First-principles data

* cubic ruthenium tetroxide: r2SCAN+rVV10 G 12 GPa, E 29 GPa
* La2Pd5Cu5 [Pmmm]: DFT (r2SCAN) G 47 GPa, E 125 GPa